BaSrZr2O6 (space group Fm-3m), at 4 GPa by DFT-PBEsol → lattice parameter a 8.253 Å, ρ 5.947 g/cm3, avg. NN distance rNN 2.234 Å, distance from strontium to the closest atom in its first coordination shell 2.918 Å, longest Sr–neighbour distance in the first coordination sphere 2.918 Å, (V − V0)/V0 -2.288 %
TiNiSi (space group F-43m), -3.6% (110) biaxial strain by DFT-PBE → ρ 5.428 g/cm3, avg. NN distance rNN 2.337 Å, distance from nickel to the closest atom in its first coordination shell 2.334 Å, longest Ni–neighbour distance in the first coordination sphere 2.417 Å, (110) out-of-plane strain 2.333 %